Calculated properties

Compound & Case & Method & Remark & Result \\
\hline
adsorbate-free GaAs(110) & reaction N (adatom) + As (top layer) → N (top layer) + As (adatom) (an adatom's exchange into the top layer), 1.35 nm² surface cell & HSE06-D3(BJ)//r2SCAN+rVV10 & not checked against measurements & reaction energy -0.66 eV \\
reaction dmbd* → CH3C(CH)C(CH2)CH3* + H* on Ru(10-11) & dmbd: 2,3-dimethylbutadiene & RPBE//rev-vdW-DF2 & not checked against measurements & reaction energy (each species adsorbed separately) -0.24 eV \\
CH$_3$CH$_2$CH$_3$(a) → CH$_3$CH$_2$CH$_2$(a) + H(a) on the Si-terminated (111) face of CoSi$_2$ & - & r2SCAN+rVV10//rev-vdW-DF2 & not checked against measurements & reaction energy (each species adsorbed separately) -0.32 eV \\
OH-terminated amorphous Al$_2$O$_3$ (7.2 OH nm⁻²) & reaction O-[C3H9Si]* + MoO2Cl2 → O-MoOCl2(O[C3H9Si])* at a full inhibitor layer of (dimethylamino)trimethylsilane (bound by SiMe3(NMe2) + H* → SiC3H9* + C2H7N; 2.7 per nm²), less one molecule per cell,, 1.11 nm² supercell & ωB97M-V//r2SCAN+rVV10 & not checked against measurements; one patch of a glass that a learned potential made; the slab has a lower form & reaction energy (from the separated reactants to the adsorbed products) -1.32 eV \\
reaction Ti(NH3)CpCl2* → TiCpCl2* + NH3* on N/Ti-terminated TiN(100) & - & optB88-vdW//rev-vdW-DF2 & this method puts whole depositions too far uphill & reaction energy (each species adsorbed separately) -0.89 eV \\
bare W(110) & reaction [S]* + Ta(NtBu)(NMe2)3 → NMe2* + [S]Ta(NtBu)(NMe2)2* (Ta(NtBu)(NMe2)3 = (tert-butylimido)tris(dimethylamido)tantalum) at a full inhibitor layer of butanethiol (bound by BuSH → C4H9* + S* + ½ H2; 2.7 per nm²), 1.48 nm² cell & r2SCAN+rVV10 & not checked against measurements & reaction energy (from the separated reactants to the adsorbed products) 0.27 eV \\
SiBr$_3$CH$_3$(ads) → SiBr$_2$CH$_3$(ads) + Br(ads) on Si-terminated tetragonal MoSi$_2$(112) & - & RPBE//rev-vdW-DF2 & not checked against measurements & reaction energy (each species adsorbed separately) -1.30 eV \\
clean Ge(001)-2×1 & reaction 2 As (top layer) → As2(g) + a dimer vacancy (desorption of a group V dimer) at the two atoms of one dimer (bare As and bare As), 2.56 nm² cell & r2SCAN+rVV10 & not checked against measurements & reaction energy (to the separated products) 4.69 eV \\
reaction Ru(Me-amd)2* → Ru(CH3NC(CH3)NCH2)(Me-amd)* + H* on Ru/Si-terminated CsCl-type RuSi(110) & Me-amd: N,N'-dimethylacetamidinate & rev-vdW-DF2 & this method puts whole depositions too far uphill & reaction energy (each species adsorbed separately) 0.65 eV \\
loss of one H atom from adsorbed C$_2$H$_4$ to the Rh(111) surface, leaving CH$_2$CH* and H* & - & optB88-vdW//rev-vdW-DF2 & not checked against measurements & reaction energy (each species adsorbed separately) 0.08 eV \\
cleavage of hydrogen from surface-bound SiHN(CH$_3$)$_2$, with SiN(CH$_3$)$_2$ and H both staying adsorbed, on C54-TiSi$_2$(111) terminated by silicon & - & r2SCAN+rVV10//rev-vdW-DF2 & not checked against measurements & reaction energy (each species adsorbed separately) 0.17 eV \\
Ni(CH$_2$CHCH$_2$)* → Ni(CH$_2$CHCH)* + H* on Ni/Si-terminated NiSi(111) & - & r2SCAN+rVV10//rev-vdW-DF2 & this method puts whole depositions too far uphill & reaction energy (each species adsorbed separately) -0.31 eV \\
*CH$_3$N(CH$_3$)CH$_2$C(CH$_2$)O + *O → *CH$_3$N(CH$_2$)CH$_2$C(CH$_2$)O + *OH on Cu(111) & - & RPBE//rev-vdW-DF2 & not checked against measurements & reaction energy (each species adsorbed separately) 0.36 eV \\
CH$_3$CHCH$_2$* dissociation to CH$_2$CHCH$_2$* + H* on Si-terminated PtSi(011) (cell axes ordered b < a < c) & - & optB88-vdW//rev-vdW-DF2 & not checked against measurements & reaction energy (each species adsorbed separately) 0.03 eV \\
H-terminated Ge(001)-(2×1) & reaction H* + H* → H2(g) (recombinative desorption) with one atom from each of two neighbouring top atoms that aren't dimerised (GeH-H and GeH-H), 2.56 nm² surface cell & rev-vdW-DF2//r2SCAN+rVV10 & not checked against measurements & reaction energy (to the separated products) -0.12 eV; reaction energy (to the adsorbed products, before desorption) -0.14 eV; desorption energy of the gaseous product 0.02 eV \\
bare m-ZrO$_2$($\bar{1}$11) surface & ligand transfer O* + CCl4 → O-CCl3* + Cl*, which hands Cl to a top Zr atom (originally bonded to 6 O), 1.33 nm² surface cell & rev-vdW-DF2//r2SCAN+rVV10 & not checked against measurements; the ligand ends on another atom & reaction energy (from the separated reactants to the product) -2.86 eV \\